Calculated properties

HSE06 hybrid DFT predicts that F6HgPdRb2 (Fm-3m) has a net magnetic moment μ of 0.00 Bohr magnetons per atom.
r2SCAN meta-GGA predicts that BC3K2N3 (Fdd2) has a net magnetic moment μ of 0.00 Bohr magnetons per atom.
DFT (PBE) predicts that LaMg2Sr (Fm-3m) has a net magnetic moment μ of 0.00 Bohr magnetons per atom.
r2SCAN meta-GGA predicts that ordered K0.5Li0.5OsO3 (C2/m) has a net magnetic moment μ of 0.00 Bohr magnetons per atom.
r²SCAN+rVV10 predicts that BaO6P2Yb (P312) has a net magnetic moment μ of 0.00 Bohr magnetons per atom.
r2SCAN meta-GGA predicts that Al2B2Ir5Mg (Cmmm) has a net magnetic moment μ of 0.00 Bohr magnetons per atom.
r²SCAN+D4 predicts that F2OP (P2_1) has a net magnetic moment μ of 0.00 Bohr magnetons per atom.
r2SCAN meta-GGA gives NbPtSi (Pnma) a net magnetic moment μ of 0.00 Bohr magnetons per atom.
r2SCAN meta-GGA predicts that Rb2Sr(O2)2Ne (I-42d) has a net magnetic moment μ of 0.00 Bohr magnetons per atom.
DFT (PBE) predicts that U3Ir3Sb4 (I-43d) has a net magnetic moment μ of 0.13 Bohr magnetons per atom.
r2SCAN meta-GGA gives Os2PaYb (Fm-3m) a net magnetic moment μ of 0.00 Bohr magnetons per atom.
DFT (PBE) gives KCN (potassium cyanide) (Imm2) a net magnetic moment μ of 0.00 Bohr magnetons per atom.
r2SCAN meta-GGA gives Ba5Ir5Ga (Amm2) a net magnetic moment μ of 0.00 Bohr magnetons per atom.
HSEsol gives ZnBe2Pt2S5 (Imm2) a net magnetic moment μ of 0.00 Bohr magnetons per atom.
r²SCAN+rVV10 predicts that Cs6I2PtSe (P4/nmm) has a net magnetic moment μ of 0.00 Bohr magnetons per atom.
HSEsol gives CuGaI4 (I-4) a net magnetic moment μ of 0.00 Bohr magnetons per atom.
r2SCAN meta-GGA predicts that KMn2FeS4 (C2/m) has a net magnetic moment μ of 0.00 Bohr magnetons per atom.
r²SCAN+U gives F6MnPd2 (Aea2) a net magnetic moment μ of 0.00 Bohr magnetons per atom.
r2SCAN meta-GGA predicts that RaZnTe2 (I-4m2) has a net magnetic moment μ of 0.00 Bohr magnetons per atom.
r2SCAN meta-GGA gives Rh5Zr3 (Cmcm) a net magnetic moment μ of 0.00 Bohr magnetons per atom.
DFT (PBE) gives Cs2Ag2TiTe4 (C222) a net magnetic moment μ of 0.00 Bohr magnetons per atom.
r2SCAN meta-GGA gives KP2Rh4Zn2 (I4/mmm) a net magnetic moment μ of 0.00 Bohr magnetons per atom.
r²SCAN+rVV10 predicts that MnNiGe (P4/nmm) has a net magnetic moment μ of 1.05 Bohr magnetons per atom.
r2SCAN meta-GGA gives F5LaSr (I4_1md) a net magnetic moment μ of 0.00 Bohr magnetons per atom.